Computed values

compound, space group, case, theory, remark, result
AgBO₂, Cc, "N dopant on an O site, at (0.08, 0.04, 0.29), Wyckoff 4a", HSE06, further charges may be stable, acceptor ionization energy (0/-1) 0.86 eV; (0/-1) charge transition level below the CBM 1.92 eV
monoclinic HfO2, P21/c, S on O's site next to W on Hf's site, HSE06, S_O–W_Hf(+6) may not be converged; the host may rearrange around S_O–W_Hf(+6); a level of S_O–W_Hf may be missing, (+6/+4) charge transition level above the VBM 1.13 eV; (+6/+4) charge transition level below the CBM 4.55 eV
(011) Fe₂VB₄ surface, Immm, "Fe termination above B and, on the other side, V termination above Fe", r²SCAN, -, averaged surface energy E_surf 3.32 J/m2; mean surface stress (fxx + fyy)/2 (tension positive) 0.7 N/m
PdTa₂S₆, C2/m, Pd monovacancy, r2SCAN+rVV10 with HSE06 band edges, further charges may be stable, (+2/0) charge transition level above the VBM 0.10 eV; (+2/0) charge transition level below the CBM 0.21 eV; (0/-2) charge transition level above the VBM 0.29 eV; (0/-2) charge transition level below the CBM 0.01 eV